Formula & Space group & System & Theory & Remark & Result \\
\hline
Ca1 O6 Se1 Zn2 & R3 & - & r2SCAN+D3(BJ) & - & formation energy -1.61 eV per atom \\
Ta3NbV6Al2 & R3m & - & r2SCAN meta-GGA & - & density 9.124 g/cm³; mean distance to the nearest neighbour 2.619 Å; lattice constant a 4.908 Å; lattice constant c 26.06 Å; mean distance from Nb to its 16 nearest neighbours 2.996 Å; mean distance from Ta to its 16 nearest neighbours 2.991 Å \\
Au2 S3 Si1 & Cmc2_1 & - & SCAN0 & - & calculated band gap 3.05 eV \\
Cd2 Mg1 S3 & P3m1 & under biaxial strain of -2% in the (0001) plane & DFT-LDA & - & calculated band gap 1.53 eV \\
As4 Ga1 In4 P1 & Imm2 & ε_[010] = -0.8%, uniaxial & HSE06 hybrid DFT & - & volume 26.6 Å³ per atom \\
PbLa2SnO6 & R3 & - & DFT-LDA & - & elastic Debye temperature 297.0 K \\
Al1 Ga3 Mg2 O8 & R-3m & - & MACE-MPA-0+D3(BJ) (machine-learned potential) & - & shear modulus (Hill average) 77.99 GPa; Young's modulus (Hill average) 203.4 GPa; highest zone-centre vibration of the computed cell 692.4 cm⁻¹; energy of mixing from MgAl2O4 and MgGa2O4 in the Fd-3m structure 6.617 meV/atom; Poisson's ratio (Hill average) 0.304; longitudinal speed of sound in a polycrystal 7.625 km/s \\
Ag3 Rb1 Te2 & P-3m1 & - & MACE-MPA-0 (machine-learned potential) & doubtful: it relaxed to a cell whose proportions differ from the given one's by over 8% & shear modulus (Hill average) 6.23 GPa; Young's modulus (Hill average) 15.85 GPa; elastic constant C11 21.69 GPa; elastic constant C12 8.37 GPa; elastic constant C13 8.08 GPa; elastic constant C33 14.05 GPa \\
Te4 Ti3 Zr3 & Amm2 & - & HSE06+D3(BJ) & - & bulk modulus 77 GPa \\
WNi2 & Immm & +2% biaxial strain in the (001) plane & optB88-vdW & - & calculated band gap 0.00 eV \\
S6 Te2 Zr1 & C2/m & - & HSE06+D3(BJ) & - & volume 23.0 Å³ per atom \\
Ag1 Co3 Nb1 Ni1 & R3m & - & MACE-MPA-0 (machine-learned potential) & - & transverse speed of sound in a polycrystal 3.051 km/s; elastic Debye temperature 434.0 K \\